Relaxed structures from a DFT study of an N vacancy near the interface of Si3N4 on the polar faces of Al0.25Ga0.75N

They can include metastable forms and reference structures, such as a clean host or a free molecule. Learned potentials proposed many of the starting structures, and made any amorphous part.

A periodic cell (Al20Ga55H21N145Si50, net moment 1 μB), relaxed in HSE06:
291
Lattice="11.4786 0 0 -0.4415 11.4701 0 -0.3003 -0.2072 23.7841" pbc="T T T"
H 7.343 10.314 0.022
N 10.209 1.199 0.479
N 0.057 6.633 0.529
N 9.189 4.411 0.68
N 7.006 1.981 0.8
N 3.843 2.714 0.83
N 0.76 3.527 0.838
N 6.107 5.026 0.761
N 2.142 8.914 0.824
N 10.575 9.67 0.846
N 4.318 11.081 0.767
N 3.126 5.798 0.937
N 8.338 7.375 0.938
N 5.265 8.044 0.909
N 1.644 0.42 0.963
N 7.491 10.422 1.013
Ga 8.758 2.498 1.244
Ga 1.818 7.056 1.336
Al 9.271 10.965 1.335
Ga 6.554 0.273 1.417
Ga 3.373 0.894 1.435
Al 0.415 1.684 1.361
Ga 5.699 3.191 1.393
Ga 2.591 4.096 1.45
Ga 10.968 4.885 1.401
Ga 7.849 5.576 1.442
Al 4.783 6.269 1.443
Ga 10.176 7.844 1.377
Al 0.85 10.191 1.423
Ga 7.009 8.63 1.546
Ga 3.919 9.332 1.486
N 0.366 1.764 3.28
N 8.805 2.512 3.254
N 10.979 4.859 3.317
N 1.797 7.131 3.313
N 10.15 7.805 3.339
N 0.868 10.078 3.331
N 9.247 10.925 3.252
N 6.542 0.205 3.368
N 3.501 0.956 3.383
N 5.67 3.32 3.354
N 2.583 4.057 3.399
N 7.838 5.544 3.365
N 4.849 6.329 3.364
N 3.92 9.331 3.411
N 6.969 8.611 3.453
Ga 1.691 0.448 3.914
Ga 10.108 1.236 3.945
Ga 7.007 2.013 3.922
Ga 9.216 4.289 3.939
Al 3.064 5.832 3.893
Ga 3.909 2.757 3.983
Ga 0.806 3.535 3.965
Al 6.102 5.054 3.97
Ga 8.354 7.335 3.986
Al 5.231 8.08 4.006
Al 2.159 8.862 3.969
Ga 10.563 9.619 3.955
Ga 7.465 10.431 3.972
Ga 4.358 11.148 4.029
Ga 0.075 6.593 4.093
N 3.024 5.835 5.829
N 1.682 0.461 5.892
N 10.097 1.213 5.899
N 6.982 1.956 5.898
N 3.884 2.75 5.926
N 0.751 3.582 5.928
N 9.235 4.294 5.892
N 6.106 5.035 5.857
N 8.293 7.36 5.916
N 5.183 8.132 5.887
N 2.165 8.864 5.877
N 10.531 9.588 5.907
N 7.421 10.457 5.925
N 4.367 11.133 5.982
Al 1.776 7.104 6.422
Al 6.545 0.213 6.531
Ga 8.755 2.483 6.51
Ga 5.661 3.256 6.529
Ga 2.562 4.055 6.516
Al 10.922 4.806 6.548
Ga 7.865 5.56 6.501
Ga 4.79 6.32 6.511
Ga 6.963 8.651 6.506
Al 3.896 9.371 6.516
Ga 0.813 10.138 6.548
Ga 9.215 10.889 6.549
Ga 3.445 0.962 6.559
Ga 0.377 1.744 6.558
Ga 10.099 7.764 6.583
N 1.69 7.085 8.315
N 6.526 0.216 8.436
N 10.983 4.788 8.428
N 7.811 5.555 8.437
N 3.905 9.326 8.406
N 3.414 1 8.521
N 0.409 1.703 8.527
N 8.747 2.506 8.452
N 5.621 3.283 8.487
N 2.602 4.007 8.475
N 4.812 6.316 8.47
N 10.071 7.938 8.537
N 6.926 8.631 8.452
N 0.833 10.192 8.519
N 9.2 10.922 8.499
Ga 9.178 4.313 9.034
Ga -0.071 6.614 9.014
Ga 8.286 7.363 9.033
Al 5.207 8.091 9.028
Ga 10.077 1.24 9.108
Ga 6.97 1.999 9.09
Al 3.889 2.757 9.098
Ga 0.839 3.513 9.134
Al 6.091 5.032 9.052
Ga 3.002 5.815 9.071
Ga 2.133 8.853 9.09
Ga 7.417 10.41 9.088
Ga 4.299 11.132 9.062
Al 1.709 0.453 9.164
Ga 10.544 9.709 9.208
N 6.113 4.999 10.945
N -0.027 6.641 10.941
N 8.321 7.377 10.938
N 5.198 8.085 10.914
N 3.891 2.765 10.998
N 9.183 4.314 10.954
N 2.948 5.845 11.021
N 4.254 11.044 11.002
N 1.676 0.451 11.085
N 10.057 1.298 11.052
N 7.027 1.981 11.06
N 0.81 3.496 11.127
N 2.162 8.801 11.061
N 7.42 10.412 11.052
N 10.546 9.762 11.225
Ga 10.958 4.866 11.523
Ga 6.453 0.167 11.592
Al 0.343 1.707 11.645
Al 8.776 2.579 11.579
Ga 5.656 3.227 11.627
Ga 7.844 5.617 11.59
Ga 4.767 6.272 11.553
Ga 10.084 7.9 11.597
Ga 6.968 8.598 11.569
Al 3.91 9.262 11.594
Ga 3.463 0.965 11.702
Al 1.655 7.071 11.671
Ga 2.594 4.059 11.777
Ga 9.12 11.031 11.763
Ga 0.931 10.116 11.865
H 0.229 1.506 13.223
H 3.694 1.119 13.283
N 6.089 0.028 13.426
N 8.934 2.945 13.384
N 10.787 5.198 13.45
N 8.064 5.764 13.502
N 4.996 6.104 13.45
N 1.379 7.157 13.543
N 9.977 7.807 13.491
N 6.966 8.276 13.454
N 4.043 8.687 13.549
N 5.564 3.139 13.73
N 2.942 4.28 13.653
N 9.014 0.006 13.81
N 1.565 9.832 13.811
H 6.535 3.394 13.941
H -0.027 4.533 13.873
Si 9.145 4.564 13.931
H 4.249 9.62 13.938
Si 8.382 7.407 14.007
Si 5.475 7.613 14.04
Si -0.228 6.839 14.111
Si 4.542 4.652 14.212
H 0.447 2.65 14.304
Si 2.371 8.346 14.312
H 9.311 10.984 14.361
Si 5.606 1.356 14.457
Si 6.948 11.197 14.489
Si 8.837 1.728 14.569
N 0.55 3.391 15.005
Si 2.169 3.908 15.122
Si 0.893 10.607 15.108
N 7.258 1.392 15.153
N 1.524 0.808 15.379
N 10.669 10.656 15.53
N 9.202 4.317 15.597
N 3.365 2.747 15.704
N 8.454 7.855 15.713
N 4.656 0.479 15.77
N 10.098 1.841 15.766
N 5.678 7.657 15.751
N 6.58 10.182 15.786
N 4.693 4.84 15.944
N -0.396 6.79 15.863
Si 10.615 3.461 16.024
N 2.799 8.049 16.003
Si -0.099 0.812 16.135
Si 3.02 1.187 16.142
H 9.038 5.107 16.205
N 1.939 5.257 16.25
Si 7.025 8.592 16.287
Si 9.797 7.584 16.746
Si 4.364 7.935 16.744
N 1.277 10.024 16.745
Si 4.527 3.35 16.84
Si 5.263 10.871 16.776
H 6.409 2.063 16.924
Si 0.484 5.755 17.003
Si 3.431 5.4 17.053
Si -0.372 10.202 17.148
Si 2.502 9.165 17.444
N 4.234 9.581 17.373
N 11.065 4.217 17.466
N 5.683 2.366 17.578
H 6.808 6.056 17.697
N 2.586 1.364 17.787
N 10.292 8.918 17.786
N -0.148 0.318 17.858
N 9.399 6.434 17.942
N 4.045 6.708 17.949
N 6.838 0.127 18.03
N 7.074 8.774 18.003
N 3.49 4.013 18.058
H 2.025 0.629 18.189
N 0.6 6.752 18.436
H 8.742 2.148 18.534
Si 7.929 5.997 18.651
Si 7.363 10.367 18.728
Si 2.672 2.737 18.796
Si 10.062 3.896 18.905
Si 5.899 1.287 19.007
N 9.651 2.214 18.979
N 8.356 4.434 19.198
Si 10.566 6.519 19.226
N 2.106 8.85 19.181
Si 10.364 0.689 19.276
N 8.973 10.678 19.352
Si 10.104 9.302 19.486
Si 6.499 8.129 19.566
Si 4.27 6.284 19.669
N 4.979 -0.06 19.808
N 1.302 3.035 19.827
Si 1.6 7.269 19.783
N 10.932 4.984 19.93
N 3.817 2.299 19.976
N 5.423 4.911 20.026
N 2.56 5.866 20.123
N 7.496 6.866 20.1
N 4.892 7.931 20.117
N 6.398 2.489 20.221
N 9.894 7.779 20.169
N 6.639 9.758 20.168
Si 7.107 4.058 20.294
N 2.138 0.324 20.358
N -0.027 9.894 20.433
Si 1.718 10.068 20.42
Si 1.125 4.663 20.468
Si 4.896 3.372 20.61
Si 4.783 9.745 20.649
Si 3.771 0.737 20.651
Si 1.129 1.604 20.907
N 10.991 0.937 20.999
H -0.385 10.705 20.951
Si 8.69 7.377 21.32
H 0.148 8.224 21.345
N 0.694 7.365 21.395
N 3.141 9.893 21.515
Si 7.262 10.093 21.766
N 8.378 0.276 22.024
N 7.353 4.323 22.032
N 0.772 4.831 22.18
N 9.545 6.032 22.213
N 8.198 8.744 22.177
H 7.574 0.825 22.345
N 4.069 0.943 22.328
N 4.514 3.644 22.267
N 5.532 10.151 22.25
Si 9.817 1.252 22.38
N 1.671 2.3 22.396
N 10.113 3.032 22.386
H 5.469 6.138 22.392
Si -0.168 6.241 22.491
Si 8.963 4.405 22.69
Si 5.77 4.749 22.791
Si 4.056 10.832 22.801
Si 3.426 2.415 22.893
Si 0.371 3.351 22.898
H 1.91 8.719 23.588
H 10.213 9.429 23.609
H 8.003 7.336 23.713
H 4.999 7.891 23.675

A periodic cell (Al20Ga55H21N145Si50, charge -1), relaxed in HSE06:
291
Lattice="11.4786 0 0 -0.4415 11.4701 0 -0.3003 -0.2072 23.7841" pbc="T T T"
H 7.398 10.306 0.025
N 10.221 1.198 0.486
N 0.076 6.638 0.518
N 9.204 4.413 0.682
N 7.021 1.982 0.796
N 3.855 2.711 0.832
N 0.77 3.533 0.84
N 6.127 5.021 0.761
N 2.162 8.934 0.79
N 4.332 11.088 0.767
N 3.16 5.783 0.872
N 8.359 7.375 0.942
N 5.283 8.045 0.905
N 10.59 9.669 0.851
N 1.652 0.427 0.964
N 7.513 10.421 1.019
Ga 8.77 2.503 1.26
Ga 1.866 7.062 1.287
Ga 6.573 0.272 1.42
Ga 3.382 0.896 1.446
Al 0.427 1.693 1.377
Ga 5.713 3.188 1.401
Ga 2.604 4.106 1.449
Ga 10.986 4.898 1.42
Al 4.798 6.267 1.436
Ga 10.2 7.842 1.403
Al 0.864 10.193 1.426
Al 9.292 10.961 1.359
Ga 7.867 5.577 1.453
Ga 3.933 9.333 1.485
Ga 7.028 8.628 1.553
N 1.88 7.156 3.222
N 0.376 1.776 3.293
N 8.818 2.514 3.261
N 10.995 4.883 3.326
N 10.176 7.793 3.348
N 0.878 10.082 3.331
N 9.265 10.92 3.27
N 6.557 0.208 3.368
N 3.507 0.96 3.39
N 5.678 3.319 3.357
N 2.59 4.067 3.394
N 7.851 5.542 3.369
N 4.871 6.329 3.352
N 3.945 9.346 3.405
N 6.985 8.611 3.454
Ga 1.694 0.45 3.926
Ga 7.018 2.015 3.933
Al 3.083 5.845 3.887
Ga 10.12 1.234 3.96
Ga 3.91 2.765 3.988
Ga 0.805 3.563 3.989
Ga 9.239 4.298 3.955
Al 6.115 5.055 3.975
Ga 8.377 7.335 4.001
Al 5.245 8.082 4.005
Al 2.18 8.864 3.954
Ga 10.58 9.592 3.986
Ga 7.479 10.429 3.982
Ga 4.371 11.154 4.033
Ga 0.189 6.625 4.139
N 3.049 5.834 5.819
N 1.667 0.465 5.9
N 10.096 1.195 5.911
N 6.973 1.95 5.905
N 3.869 2.751 5.93
N 9.21 4.268 5.901
N 6.101 5.027 5.86
N 8.248 7.356 5.92
N 5.176 8.135 5.885
N 2.18 8.881 5.863
N 10.529 9.52 5.933
N 7.421 10.455 5.933
N 0.716 3.629 5.952
N 4.367 11.136 5.987
Al 1.726 7.09 6.326
Al 6.545 0.21 6.536
Ga 8.752 2.472 6.514
Ga 5.65 3.254 6.528
Ga 2.543 4.071 6.512
Ga 7.86 5.554 6.504
Ga 4.789 6.322 6.508
Ga 6.955 8.647 6.508
Al 3.89 9.37 6.512
Ga 0.801 10.119 6.541
Ga 3.434 0.96 6.557
Ga 0.366 1.771 6.562
Al 10.858 4.914 6.596
Ga 10.093 7.591 6.631
Ga 9.231 10.85 6.552
N 1.665 7.077 8.273
N 6.517 0.21 8.443
N 7.798 5.55 8.449
N 3.894 9.322 8.407
N 3.407 0.997 8.524
N 0.403 1.694 8.534
N 8.733 2.498 8.461
N 5.611 3.279 8.492
N 2.592 4.003 8.478
N 10.971 4.756 8.487
N 4.801 6.315 8.474
N 6.912 8.63 8.46
N 0.824 10.188 8.521
N 9.191 10.923 8.506
N 10.046 7.952 8.595
Ga 9.163 4.305 9.047
Ga 2.978 5.821 9.048
Ga -0.094 6.608 8.998
Ga 8.271 7.362 9.044
Al 5.195 8.088 9.025
Ga 10.069 1.238 9.107
Ga 6.96 1.994 9.09
Al 3.877 2.756 9.094
Ga 0.829 3.503 9.142
Al 6.079 5.03 9.051
Ga 2.114 8.834 9.064
Ga 7.412 10.405 9.087
Ga 4.288 11.126 9.058
Al 1.701 0.446 9.159
Ga 10.533 9.706 9.209
N 6.097 4.994 10.949
N -0.035 6.636 10.944
N 5.186 8.082 10.917
N 3.88 2.76 10.998
N 9.163 4.309 10.972
N 2.934 5.843 11.012
N 8.3 7.369 10.955
N 4.244 11.04 11.004
N 1.671 0.448 11.09
N 10.049 1.296 11.057
N 7.016 1.975 11.066
N 0.804 3.487 11.145
N 2.15 8.795 11.053
N 7.412 10.408 11.056
N 10.539 9.763 11.239
Ga 10.948 4.863 11.511
Ga 4.75 6.269 11.544
Ga 6.444 0.161 11.589
Al 0.335 1.7 11.65
Al 8.764 2.573 11.583
Ga 5.645 3.223 11.621
Ga 7.827 5.611 11.596
Ga 10.074 7.896 11.584
Ga 6.955 8.596 11.571
Al 3.895 9.256 11.583
Ga 3.457 0.963 11.697
Al 1.642 7.067 11.664
Ga 2.584 4.058 11.771
Ga 9.115 11.027 11.759
Ga 0.921 10.112 11.856
H 0.215 1.49 13.23
H 3.711 1.123 13.284
N 6.08 0.022 13.426
N 8.922 2.94 13.391
N 10.776 5.194 13.449
N 4.986 6.103 13.448
N 8.05 5.759 13.513
N 1.372 7.153 13.544
N 9.967 7.803 13.488
N 6.956 8.276 13.46
N 4.034 8.682 13.549
N 5.555 3.136 13.731
N 2.936 4.277 13.653
N 9.002 0.005 13.818
N 1.561 9.829 13.814
H 6.527 3.388 13.939
H -0.036 4.53 13.865
Si 9.136 4.561 13.93
H 4.239 9.618 13.932
Si 8.374 7.404 14.004
Si 5.466 7.611 14.038
Si -0.238 6.835 14.105
Si 4.536 4.65 14.208
H 0.439 2.646 14.3
Si 2.364 8.342 14.309
Si 5.591 1.352 14.45
H 9.3 10.98 14.364
Si 6.938 11.194 14.489
Si 8.825 1.723 14.574
N 0.545 3.385 15.006
Si 2.163 3.905 15.118
Si 0.888 10.603 15.108
N 7.243 1.388 15.154
N 1.518 0.804 15.381
N 10.665 10.653 15.533
N 9.196 4.314 15.599
N 3.358 2.744 15.704
N 8.449 7.854 15.713
N 4.646 0.474 15.771
N 10.09 1.838 15.77
N 5.671 7.654 15.751
N 6.572 10.18 15.788
N 4.687 4.837 15.942
N -0.401 6.789 15.862
Si 10.609 3.458 16.022
N 2.793 8.046 16.004
Si -0.105 0.81 16.135
Si 3.014 1.184 16.143
H 9.037 5.107 16.203
N 1.934 5.254 16.248
Si 7.019 8.589 16.285
Si 9.793 7.584 16.745
Si 4.358 7.932 16.744
N 1.273 10.023 16.747
Si 4.522 3.348 16.836
Si 5.257 10.869 16.776
H 6.399 2.057 16.917
Si 0.479 5.754 17
Si 3.427 5.398 17.051
Si -0.375 10.202 17.151
Si 2.498 9.162 17.443
N 4.229 9.578 17.373
N 11.061 4.216 17.463
N 5.677 2.364 17.573
H 6.808 6.054 17.696
N 2.581 1.363 17.788
N 10.288 8.918 17.786
N -0.151 0.317 17.86
N 9.397 6.435 17.943
N 4.042 6.705 17.948
N 6.835 0.126 18.028
N 7.071 8.773 18.002
N 3.486 4.011 18.056
H 2.016 0.63 18.189
N 0.598 6.752 18.432
H 8.741 2.146 18.539
Si 7.927 5.996 18.651
Si 7.36 10.366 18.727
Si 2.671 2.735 18.797
Si 10.061 3.895 18.903
Si 5.895 1.287 19.005
N 9.652 2.214 18.981
N 8.355 4.433 19.195
Si 10.566 6.519 19.226
N 2.104 8.848 19.18
Si 10.364 0.688 19.282
N 8.97 10.678 19.352
Si 10.101 9.301 19.486
Si 6.499 8.129 19.567
Si 4.27 6.281 19.668
N 4.975 -0.061 19.803
N 1.301 3.034 19.827
Si 1.599 7.267 19.782
N 10.932 4.983 19.926
N 3.821 2.297 19.971
N 5.424 4.909 20.02
N 2.56 5.863 20.119
N 7.495 6.865 20.099
N 4.891 7.929 20.115
N 6.4 2.488 20.216
N 9.891 7.779 20.168
N 6.637 9.758 20.167
Si 7.111 4.055 20.296
N 2.137 0.324 20.358
N -0.028 9.894 20.43
Si 1.718 10.067 20.42
Si 1.123 4.661 20.469
Si 4.898 3.371 20.61
Si 4.781 9.747 20.649
Si 3.771 0.736 20.652
Si 1.13 1.604 20.912
H -0.385 10.706 20.949
N 10.992 0.934 21.002
Si 8.69 7.375 21.323
H 0.148 8.221 21.34
N 0.693 7.362 21.386
N 3.14 9.895 21.514
Si 7.26 10.096 21.767
N 8.38 0.276 22.032
N 7.361 4.318 22.03
N 0.77 4.829 22.176
N 9.547 6.03 22.208
N 8.195 8.745 22.17
N 5.531 10.154 22.245
N 4.071 0.944 22.325
N 4.523 3.64 22.265
H 7.582 0.819 22.376
Si 9.822 1.25 22.397
N 1.677 2.303 22.395
N 10.119 3.03 22.387
H 5.478 6.13 22.39
Si -0.166 6.242 22.496
Si 8.97 4.403 22.697
Si 5.78 4.743 22.798
Si 4.06 10.837 22.806
Si 3.433 2.415 22.9
Si 0.377 3.353 22.905
H 1.937 8.776 23.556
H 10.223 9.425 23.616
H 8.026 7.33 23.718
H 5.019 7.895 23.671

A periodic cell (Al20Ga55H21N145Si50, charge -1), relaxed in HSE06:
291
Lattice="11.4786 0 0 -0.4415 11.4701 0 -0.3003 -0.2072 23.7841" pbc="T T T"
H 7.33 10.314 0.031
N 0.085 6.833 0.322
N 10.196 1.24 0.488
N 9.184 4.434 0.648
N 7.01 2.003 0.831
N 3.827 2.739 0.845
N 0.726 3.578 0.83
N 6.1 5.037 0.78
N 2.148 8.967 0.832
N 10.566 9.752 0.809
N 4.315 11.101 0.778
N 8.295 7.375 0.895
N 5.248 8.051 0.934
N 1.628 0.469 0.988
N 3.104 5.812 0.951
N 7.481 10.429 1.021
Ga 10.133 7.91 1.234
Ga 8.766 2.55 1.265
Ga 1.801 7.094 1.275
Al 9.256 11.008 1.341
Ga 6.553 0.29 1.433
Al 0.398 1.743 1.384
Ga 5.689 3.204 1.415
Ga 10.978 5.074 1.365
Al 0.84 10.231 1.429
Ga 3.365 0.919 1.453
Ga 2.54 4.116 1.478
Ga 7.866 5.571 1.465
Al 4.763 6.272 1.469
Ga 3.915 9.352 1.511
Ga 7 8.633 1.561
N 10.085 7.872 3.22
N 0.355 1.793 3.311
N 8.811 2.541 3.286
N 1.721 7.118 3.319
N 0.863 10.087 3.33
N 9.234 10.947 3.256
N 6.532 0.199 3.381
N 3.496 0.959 3.401
N 5.661 3.319 3.375
N 2.55 4.053 3.429
N 7.842 5.531 3.393
N 4.811 6.32 3.391
Ga -0.1 6.404 3.406
N 3.895 9.316 3.434
N 6.957 8.599 3.468
Ga 1.682 0.451 3.928
Ga 7.005 2.01 3.942
Al 2.999 5.834 3.921
Ga 10.556 9.621 3.935
Ga 10.102 1.246 3.978
Ga 3.9 2.761 4.007
Al 6.086 5.054 3.992
Ga 8.368 7.329 3.987
Al 5.218 8.069 4.023
Al 2.116 8.835 3.986
Ga 7.461 10.425 3.98
Ga 4.345 11.138 4.046
Ga 0.824 3.504 4.14
Ga 9.185 4.278 4.111
N 10.987 4.9 4.447
N 1.707 0.406 5.905
N 10.092 1.181 5.935
N 6.954 1.899 5.916
N 6.063 5.031 5.878
N 2.921 5.831 5.862
N 8.4 7.311 5.927
N 5.202 8.101 5.905
N 2.174 8.831 5.893
N 10.544 9.609 5.885
N 7.421 10.418 5.933
N 3.905 2.729 5.95
N 4.362 11.1 5.997
N 0.858 3.383 6.09
N 9.076 4.179 6.061
Al 10.917 4.63 6.362
Al 6.535 0.165 6.543
Ga 5.671 3.231 6.547
Ga 7.828 5.543 6.545
Ga 4.73 6.304 6.519
Al 1.674 7.118 6.516
Ga 10.299 7.737 6.504
Ga 7.016 8.595 6.503
Al 3.9 9.338 6.525
Ga 0.831 10.106 6.547
Ga 3.451 0.941 6.574
Ga 0.392 1.629 6.63
Ga 8.707 2.393 6.584
Ga 2.587 4.016 6.583
Ga 9.217 10.852 6.551
N 10.982 4.763 8.342
N 1.723 7.07 8.4
N 3.917 9.301 8.419
N 6.529 0.182 8.451
N 3.42 0.975 8.543
N 8.744 2.441 8.518
N 5.63 3.256 8.511
N 2.625 3.987 8.532
N 7.802 5.541 8.475
N 4.811 6.291 8.482
N 10.105 7.886 8.488
N 6.943 8.597 8.45
N 0.848 10.162 8.529
N 9.208 10.874 8.508
N 0.408 1.643 8.592
Ga 9.196 4.283 8.992
Ga -0.058 6.559 8.998
Ga 8.322 7.342 9.012
Al 5.221 8.062 9.025
Ga 10.08 1.184 9.144
Ga 6.965 1.963 9.12
Al 3.898 2.729 9.126
Ga 0.827 3.493 9.097
Al 6.092 5.01 9.067
Ga 3.016 5.795 9.108
Ga 2.149 8.832 9.117
Ga 7.424 10.375 9.088
Ga 4.305 11.103 9.071
Al 1.721 0.416 9.195
Ga 10.559 9.653 9.187
N 9.195 4.29 10.935
N -0.021 6.61 10.938
N 8.338 7.362 10.926
N 5.208 8.062 10.916
N 3.901 2.736 11.024
N 6.116 4.977 10.96
N 4.262 11.021 11.015
N 1.693 0.425 11.117
N 10.065 1.264 11.083
N 7.027 1.955 11.087
N 0.813 3.477 11.116
N 2.962 5.824 11.052
N 2.174 8.784 11.084
N 7.428 10.387 11.056
N 10.558 9.731 11.216
Ga 10.963 4.84 11.514
Ga 6.463 0.14 11.6
Al 0.354 1.692 11.645
Al 8.783 2.56 11.571
Ga 5.664 3.209 11.644
Ga 7.862 5.597 11.565
Ga 4.778 6.253 11.564
Ga 10.096 7.873 11.587
Ga 6.979 8.572 11.561
Al 3.922 9.239 11.6
Ga 3.479 0.94 11.722
Al 1.659 7.049 11.671
Ga 2.594 4.036 11.776
Ga 9.13 10.996 11.764
Ga 0.936 10.092 11.871
H 0.25 1.519 13.228
H 3.743 1.109 13.307
N 6.09 0.005 13.432
N 8.937 2.937 13.378
N 10.789 5.188 13.444
N 6.969 8.265 13.45
N 8.07 5.756 13.487
N 5.003 6.094 13.461
N 1.38 7.148 13.544
N 9.979 7.801 13.484
N 4.049 8.675 13.552
N 5.566 3.13 13.741
N 2.944 4.268 13.655
N 9.015 -0.005 13.815
N 1.568 9.824 13.814
H -0.024 4.526 13.868
Si 9.146 4.556 13.92
H 4.256 9.609 13.938
H 6.536 3.384 13.957
Si 8.385 7.398 13.997
Si 5.481 7.604 14.041
Si -0.229 6.831 14.1
Si 4.542 4.643 14.215
H 0.447 2.65 14.295
Si 2.373 8.338 14.309
Si 5.598 1.342 14.448
H 9.314 10.978 14.37
Si 6.953 11.191 14.491
Si 8.836 1.72 14.562
N 0.551 3.386 15.005
N 7.256 1.387 15.145
Si 2.17 3.902 15.12
Si 0.897 10.608 15.103
N 1.529 0.809 15.375
N 10.674 10.66 15.523
N 9.195 4.311 15.589
N 3.365 2.743 15.707
N 8.455 7.853 15.705
N 4.657 0.475 15.771
N 10.097 1.837 15.759
N -0.4 6.786 15.848
N 5.684 7.656 15.751
N 6.587 10.182 15.791
N 4.695 4.837 15.945
Si 10.61 3.458 16.016
N 2.802 8.052 16
Si -0.095 0.816 16.128
Si 3.024 1.183 16.144
H 9.034 5.104 16.193
N 1.942 5.255 16.242
Si 7.03 8.592 16.287
Si 9.8 7.585 16.735
Si 4.367 7.935 16.74
N 1.28 10.03 16.738
Si 4.527 3.349 16.838
Si 5.268 10.874 16.775
H 6.407 2.061 16.923
Si 0.481 5.753 16.983
Si 3.432 5.398 17.051
Si -0.369 10.209 17.142
Si 2.51 9.177 17.431
N 4.24 9.584 17.365
N 11.062 4.22 17.452
N 5.682 2.368 17.576
H 6.817 6.055 17.676
N 2.592 1.358 17.789
N 10.288 8.926 17.771
N -0.146 0.324 17.853
N 9.402 6.44 17.934
N 4.05 6.709 17.942
N 6.832 0.133 18.031
N 7.075 8.782 18.001
N 3.488 4.01 18.053
H 2.026 0.627 18.191
N 0.601 6.765 18.395
H 8.73 2.16 18.56
Si 7.93 6.004 18.64
Si 7.358 10.375 18.726
Si 2.674 2.734 18.796
Si 10.06 3.908 18.894
Si 5.891 1.296 19.011
N 9.655 2.225 18.969
N 8.353 4.442 19.194
Si 10.578 6.538 19.214
N 2.117 8.866 19.158
Si 10.366 0.7 19.274
N 8.969 10.692 19.342
Si 10.095 9.314 19.47
Si 6.492 8.139 19.562
Si 4.272 6.286 19.662
Si 1.615 7.275 19.725
N 4.972 -0.05 19.813
N 1.301 3.037 19.816
N 10.945 4.998 19.901
N 3.82 2.304 19.976
N 5.416 4.915 20.018
N 2.564 5.865 20.084
N 7.483 6.869 20.083
N 9.874 7.796 20.147
N 4.886 7.939 20.112
N 6.396 2.498 20.22
N 6.632 9.768 20.166
Si 7.099 4.073 20.291
N 2.134 0.335 20.364
Si 1.132 4.669 20.447
N -0.029 9.908 20.407
Si 1.718 10.076 20.408
Si 4.894 3.38 20.619
Si 3.766 0.745 20.663
Si 4.777 9.756 20.652
Si 1.125 1.618 20.913
H -0.385 10.72 20.926
N 10.988 0.944 20.998
N 0.702 7.375 21.274
Si 8.678 7.378 21.302
H 0.171 8.245 21.251
N 3.136 9.905 21.513
Si 7.257 10.101 21.767
N 8.379 0.282 22.033
N 7.337 4.336 22.025
N 0.772 4.855 22.146
N 9.533 6.027 22.146
N 8.184 8.744 22.16
N 4.058 0.957 22.339
N 4.509 3.653 22.273
N 5.525 10.164 22.251
H 7.578 0.824 22.375
Si 9.813 1.276 22.389
N 1.664 2.327 22.395
N 10.108 3.05 22.361
H 5.456 6.142 22.402
Si -0.166 6.29 22.394
Si 8.956 4.42 22.672
Si 5.766 4.756 22.809
Si 4.051 10.846 22.812
Si 3.412 2.432 22.909
Si 0.359 3.39 22.894
H 1.919 8.783 23.598
H 10.247 9.558 23.572
H 7.892 7.298 23.671
H 4.979 7.889 23.699
